Calculated properties

According to DD-PBE0, nitrogen incorporated in place of oxygen in the amorphous In$_2$O$_3$ network (E$_F$ = CBM, chemical-potential references ½N$_2$, ½O$_2$) (remark: a learned potential made the glass; not checked against measurements, and a related check on crystals missed) has a root-mean-square deviation of the formation energy from its site average, charge +1 of 0.46 eV and a root-mean-square deviation of the formation energy from its site average, charge -1 of 0.26 eV.
At the RPBE on rescaled PBEsol geometries level, the Si solute atom at the (111) surface of Cu (copper) (space group Fm-3m) (close-packed B step (triangular riser) of the non-reconstructed (332) vicinal face, 11.7 Å terrace width, Si line density 1 per 7.6 Å of step) (remark: not checked against measurements; sensitive to the k-mesh; the binding is too near zero to tell its sign) shows a step binding energy (most stable step site vs. most stable terrace site, positive if the step is favored) of 0.02 eV, a change in step energy per unit length on moving Si from the terrace to the step of -3 meV/Å, a log10 enrichment factor of the preferred step site over the preferred terrace site from dilute-limit Boltzmann statistics at 25 °C of 0.3, a log10 enrichment factor of the preferred step site over the preferred terrace site from dilute-limit Boltzmann statistics at 200 °C of 0.2 and a log10 enrichment factor of the preferred step site over the preferred terrace site from dilute-limit Boltzmann statistics at 400 °C of 0.1.
At the r2SCAN+rVV10 level, a Pca2_1 ZrO$_2$ (010) slab in vacuum (8 cation layers) (polar axis along c, 2 H$_2$O adsorbed on each surface per 27 Å² cell) (remark: not checked against measurements) shows a mean d(M–O_4c) at the surface of 2.18 Å, an average Bader charge of 4-fold coordinated surface O of -1.35 e, a mean metal–ligand bond length of surface OH species attached to 1 metal centre of 2.00 Å, an average net charge from Bader analysis of surface OH coordinated to 1 metal center of -0.66 e, an average bond length of surface OH bridging 2 metal atoms of 2.17 Å and an avg. OH Bader charge (at the surface, bound to 2 cations) of -0.69 e.
At the B2GP-PLYP-D3(BJ)//ωB97X-D3(BJ) level, the gas-phase ion-pair formation e⁻ + MoF2Cl → MoFCl⁺ + F⁻ + e⁻ (remark: not checked against measurements) shows a thermochemical reaction threshold ΔE(0 K) of 10.65 eV.
According to r²SCAN, a Zn atom (bonded to 4 O; 3.77 Å from the defect) at interstitial H (charge -1; as a hydroxyl; nearest metals Ga at 2.4 Å, Zn at 2.5 Å, Zn at 2.5 Å, Zn at 2.6 Å and Zn at 3.0 Å) in amorphous GaZnO_x (Ga/Zn = 1/5) (remark: not checked against measurements; a learned potential made the glass; it may ionize in a larger cell; metals trap two of the electrons, and in HSE06 such forms are almost never as stable as charge +1; includes a lasting rearrangement of the glass; without the cell's charged background, about 0.2 eV higher per unit of positive charge; with the core hole its sign may differ) has an initial-state Zn 1s core-level shift (CLS) from the mean Zn binding energy in the defect-free film of -0.44 eV and a Zn 1s BE shift (initial state only, same atom, defective minus pristine) of -0.01 eV.
At the ωB97M-V/C-PCM//B3LYP-D4 with no outer waters and a literature proton hydration energy level, H⁺ release from [Mn(NH$_3$)(H$_2$O)$_5$]³⁺ to form [Mn(NH$_3$)(OH)(H$_2$O)$_4$]²⁺ in aqueous solution (remark: the same calculation in ωB97M-V/SMD missed its lab check) shows a pK_a at 25 °C of -16.3.
According to harmonic transition-state theory on rev-vdW-DF2, splitting of Ru(CO)$_3$* into co-products Ru(CO)$_2$* and CO* on the (10-11) face of ruthenium (remark: this method missed its lab check on barriers; a ligand is bound by another atom than usual; the barrier may be too low, as DFT didn't follow the whole path; an earlier saddle may be higher) has a log10 k$_{fwd}$ (s⁻¹) at 200 °C of 12.7, a log10 k$_{fwd}$ (s⁻¹) at 300 °C of 12.8 and a log10 k$_{fwd}$ (s⁻¹) at 400 °C of 12.9.
According to transition-state theory on ωB97M-V//PBE0-D3(BJ), the gas-phase reaction Ru(EtCp)(dmpd) + H2O → Ru(EtCp)(OH) + Hdmpd (dmpd: 2,4-dimethylpentadienyl) (remark: not checked against measurements; the saddle lies below the separated products; the barrier from the reactants' complex may be much higher) has a log10 k$_{eff}$ (s⁻¹) per molecule at 100 Pa co-reactant pressure and 200 °C of -9.4, a log10 k$_{eff}$ (s⁻¹) per molecule at 100 Pa co-reactant pressure and 300 °C of -6.9 and a log10 k$_{eff}$ (s⁻¹) per molecule at 100 Pa co-reactant pressure and 400 °C of -5.5.